DFT results

GaN(10-10), with one NH2 on each top Ga and one H on each top N, surface N atom (bonded to 2 H, and to O of the adsorbate; donating an H bond to N; 1.8 Å above the adsorbate-free surface's top heavy atom) beside reacted O3 (split into H2NO (with NH2 from the slab, with no bond to the surface) and O2 (on Ga)), coverage 1.01 per nm²; r2SCAN ΔSCF on r2SCAN+rVV10 geometries (remark: its lab check passed, but had no case like this; other products may be lower); initial-state N 1s chemical shift referenced to the substrate signal 2.31 eV
Ru(0001)-(2×2) with 0.25 ML of O in hcp sites, N atom (bonded to 2 C and Hf; N-C 1.45 to 1.46 Å, N-Hf 2.06 Å) of intact adsorbed Hf(NEt2)4, 0.57 nm⁻² coverage; r2SCAN ΔSCF on r2SCAN+rVV10 geometries (remark: not checked against measurements); initial-state part of the N 1s shift (relative to N bonded to 2 C and Hf in gaseous Hf(NEt2)4, after adding the adsorbate-free surface's work function) 1.19 eV